First-principles data

At the DD-PBE0 on HSE06 geometries level, the F-H pair (F_{O}–Hᵢ) in monoclinic hafnium(IV) oxide (charge -1, spin 1/2, on the O site with 3 Hf at a mean 2.08 Å, about C1 symmetry, nucleus: Hf with 6 O at 2.10 to 2.20 Å and 1 F at 2.19 Å, with the most spin) (remark: this charge is never the stable one) shows an atomic spin population (Voronoi partitioning) of 0.236 electrons. According to PBEsol on HSE06 geometries, B on C's site next to B on C's site in 4H-SiC (space group P63mc) (4H polytype, charge -1, spin 1/2, on the quasi-cubic site of C and the quasi-cubic site of C, about Cs symmetry, nucleus: Si with 3 C at 1.89 to 1.90 Å and 1 B at 1.92 Å, 1.92 Å from the atom with the most spin, mean of 2 alike) has an atomic spin population (Voronoi partitioning) of 0.004 electrons. According to PBEsol on HSE06 geometries, the Sn-Fe pair (Sn_{Si}–Feᵢ) in diamond cubic elemental silicon (charge +1, spin 3/2, about C2v symmetry, nucleus: Fe with 9 Si at 2.42 to 2.79 Å and 1 Sn at 2.76 Å, part of the defect and with the most spin) has an atomic spin population (Voronoi partitioning) of 2.139 electrons. At the PBEsol on HSE06 geometries level, interstitial Fe in alpha-quartz SiO2 (space group P3221) (charge +2, spin 2, about C1 symmetry, nucleus: Fe with 5 O at 2.00 to 2.31 Å, part of the defect and with the most spin) shows an atomic spin population (Voronoi partitioning) of 3.612 electrons. According to r2SCAN on HSE06 geometries, a substitutional P impurity at the Si site in beta-trisilicon tetranitride (charge 0, spin 1/2, about C1 symmetry, nucleus: Si with 4 N at 1.73 Å, 4.9 Å from the atom with the most spin) (remark: this charge is never the stable one) has an atomic spin population (Voronoi partitioning) of 0.011 electrons.